At the HSE06@PBE level, ordered W0.5Mo0.5STe (Cm) shows a calculated E_g of 1.14 eV.
In the lab, bulk CdTeMoO6 (tetragonal, P-421m) shows a band gap of 3.59 eV. According to HSE06@PBE, a sheet of CdTeMoO6 (P-421m) (1 layer) has a calculated E_g of 4.68 eV.